DFT results

RbMgMnCl5 [C2/c] was studied in DFT-HSE06, where its computed energy gap equals 5.72 eV.
TiFe6Si5 [Immm] was studied in DFT-r2SCAN, where its bulk modulus K equals 269 GPa.
Sc6CSe5 [C2/m] was studied in DFT-r2SCAN, where its computed energy gap equals 0.00 eV.
Sc4BiS2 [Cmcm] was studied in DFT-r2SCAN, where its plasma energy ħω_p equals 2.10 eV, its root-mean-square Fermi velocity equals 3.09 ×10⁵ m/s, its interconnect figure of merit ρλ equals 35.6 ×10⁻¹⁶ Ω m², its lowest plasma frequency ω_p equals 1.77 eV, its largest principal value of ω_p equals 2.42 eV and its figure of merit ρλ along the optimal transport axis equals 27.3 ×10⁻¹⁶ Ω m².
RbLiNd2Se4 [Cmcm] was studied in r2SCAN+rVV10, where its Li–Se nearest-neighbor distance equals 2.50 Å, its Nd–Se nearest-neighbor distance equals 2.93 Å and its Rb–Se nearest-neighbor distance equals 3.39 Å.
VWCrMn [F-43m] was studied in DFT-r2SCAN (remark: metallic, and in good metals electrons carry most of the heat), where its bulk modulus divided by modulus of rigidity equals 1.49, its speed of sound (longitudinal) equals 5.80 km s⁻¹, its speed of sound (transverse waves) equals 3.46 km s⁻¹, its mean sound speed equals 3.83 km s⁻¹, its θ_Debye equals 486 K and its κ_ph,min equals 1.3 W/(m·K).
Within DFT-HSE06, RbLuCoO3 [Cmcm] is found to have a computed energy gap of 3.58 eV.
Within DFT-r2SCAN, κ-Zr9Mo4S is found to have a principal component of the electric field gradient at the sulfur site of -2.75 ×10²¹ V/m², a η of the EFG at S of 0.00, a S quadrupolar coupling constant C_Q (absolute value) of 4.61 MHz and a highest-frequency S NQR line of 2.30 MHz.
Within DFT-HSE06, C10H17N3O5S [P21] is found to have a computed lowest direct bandgap of 3.35 eV and a computed band gap including spin-orbit coupling of 3.35 eV.
Pm2ScRhO6 [P21/c] was studied in r2SCAN shifted to the HSE06 gap (remark: 4f levels left out), where its direct absorption onset at α = 1 μm⁻¹ equals 3.83 eV, its computed onset–gap separation (E_onset − E_gap) equals 0.21 eV, its direct absorption onset at α = 10 μm⁻¹ equals 4.34 eV, its linear absorption coefficient (direct transitions, 589 nm) equals 0.00 per μm and its theoretical maximum power conversion efficiency of a 0.5 μm thick solar cell from direct absorption equals 0.2 %.
Within r2SCAN shifted to the HSE06 gap, BaBiF6 [R-3m] is found to have a computed onset–gap separation (E_onset − E_gap) of 0.34 eV, a direct absorption onset at α = 10 μm⁻¹ of 1.59 eV, a linear absorption coefficient (direct transitions, 589 nm) of 0.00 per μm and a theoretical maximum power conversion efficiency of a 0.5 μm thick solar cell from direct absorption of 7.9 %.
Within r2SCAN+rVV10, Ba2LaGeSe5 [Cmc21] is found to have an elastic modulus c11 of 104 GPa, an elastic modulus c12 of 25.5 GPa, an elastic modulus c13 of 28.1 GPa, an elastic modulus c22 of 51.8 GPa, an elastic modulus c23 of 25.9 GPa and an elastic modulus c33 of 44.2 GPa.
Cs3KSe4 [Immm] was studied in r2SCAN+rVV10, where its electron DOS mass m_de equals 1.7 m_e, its effective density of states in the conduction band at room temperature equals 5.4e+19 per cm³, its ΔE to next CB equals 0.34 eV, its hole mass equals 2.8 m_e, its hole DOS mass m_dh equals 3.7 m_e and its valence-band effective DOS at room temperature equals 1.8e+20 per cm³.
La2Ru [C2/m] was studied in r2SCAN+rVV10, where its ρλ figure of merit along the worst transport axis equals 40.1 ×10⁻¹⁶ Ω m².
Within DFT-r2SCAN, SrY2Ni9 [R-3m] is found to have a ΔH_f of -0.20 eV atom⁻¹.
Y2NiTiO6 [R3] was studied in r2SCAN+U, where its energy above the convex hull equals 54 meV/atom and its mass density equals 5.42 g/cc.
Within DFT-r2SCAN, ScZr2Mn9 [C2] is found to have a total magnetic moment per atom of 0.00 Bohr magnetons per atom.
CuSiF6·4H2O [P21/c] was studied in DFT-HSE06, where its computed lowest direct bandgap equals 5.13 eV.
K3CeU2O9 [P3m1] was studied in DFT-HSE06, where its computed lowest direct bandgap equals 2.85 eV.
Hf2AsP [P63/mmc] was studied in DFT-r2SCAN, where its shear modulus equals 86.2 GPa, its Young's modulus of elasticity equals 216 GPa, its Poisson's ratio ν equals 0.25, its mass density equals 10.3 g/cc, its hydrostatic bulk modulus equals 144 GPa and its universal anisotropy factor A_U equals 0.69.
Within DFT-r2SCAN, Sr2PtSn6 [P-3m1] is found to have a shear modulus of 22.3 GPa, a Young's modulus of elasticity of 58.5 GPa, a Poisson's ratio ν of 0.31, a mass density of 7.44 g/cc, a hydrostatic bulk modulus of 51.1 GPa and a universal anisotropy factor A_U of 0.25.
Sc2RuAg [Fm-3m] was studied in DFT-r2SCAN, where its CIELAB lightness L* equals 75, its CIE 1976 a* coordinate equals 2, its CIELAB b* equals 2 and its C* equals 3.
PrPtSi [I41md] was studied in DFT-r2SCAN, where its praseodymium 5d occupation number per atom equals 2.1, its barycentre of the filled part of the Pr 5d band referenced to the Fermi energy equals -2.62 eV, its platinum 5d occupation number per atom equals 9.0, its barycentre of the filled part of the Pt 5d band referenced to the Fermi energy equals -3.82 eV, its silicon 3p occupation number per atom equals 3.0 and its barycentre of the filled part of the Si 3p band referenced to the Fermi energy equals -2.90 eV.
Co5Ni2Pt [Pmmn] was studied in DFT-r2SCAN, where its minimum Co–Co interatomic distance equals 2.44 Å, its Co–Ni nearest-neighbor distance equals 2.44 Å and its Ni–Pt nearest-neighbor distance equals 2.52 Å.
K2NaBrF2 [P4/mmm] was studied in DFT-r2SCAN, where its Na–F nearest-neighbor distance equals 2.17 Å, its K–F nearest-neighbor distance equals 2.70 Å and its Na–Br nearest-neighbor distance equals 3.39 Å.
Zn2SiF8 [C2/m] was studied in DFT-r2SCAN, where its elastic modulus c46 equals 3.4 GPa.
Within DFT-r2SCAN, α-Cu(NO3)2 is found to have an electron DOS mass m_de of 11 m_e, an effective density of states in the conduction band at room temperature of 9.1e+20 per cm³, an energy distance to the next-lowest conduction band with the same spin orientation of 0.00 eV, a hole mass of 3.4 m_e, a hole DOS mass m_dh of 3.2 m_e and a valence-band effective DOS at room temperature of 1.5e+20 per cm³.
Within r2SCAN+U, NaSr3MoO6 [C2/c] is found to have a mean Bader basin volume V_Bader of Na of 8.0 Å³, a mean Bader basin volume V_Bader of Sr of 16.7 Å³, a mean Bader basin volume V_Bader of Mo of 9.2 Å³ and a mean Bader basin volume V_Bader of O of 15.0 Å³.
Within DFT-r2SCAN, Ca3Ir2Ge4 [C2/m] is found to have an imaginary part of the interband dielectric function at 3 eV of 10 and an imaginary part of the interband dielectric function at 5 eV of 7.1.
Within DFT-r2SCAN, NiRhAl2 [Pmma] is found to have a nickel 3d occupation number per atom of 9.0, a barycentre of the filled part of the Ni 3d band referenced to the Fermi energy of -2.29 eV, a rhodium 4d occupation number per atom of 8.5, a barycentre of the filled part of the Rh 4d band referenced to the Fermi energy of -3.44 eV, an aluminum 3p occupation number per atom of 2.2 and a barycentre of the filled part of the Al 3p band referenced to the Fermi energy of -4.57 eV.
MgAg6Al5 [Cmmm] was studied in DFT-r2SCAN, where its free-carrier plasma energy without interband screening equals 6.57 eV, its minimum unscreened ħω_p over polarizations equals 6.37 eV, its lowest plasmon excitation energy equals 11.40 eV, its plasmonic quality factor −ε_1/ε_2 at 633 nm equals 1.1, its solar-weighted absorptance of an optically thick sample equals 22 % and its T_vis of a 10 nm film equals 23 %.
Within DFT-r2SCAN, CaRhAl [Pnma] is found to have a ρλ figure of merit along the worst transport axis of 17.2 ×10⁻¹⁶ Ω m².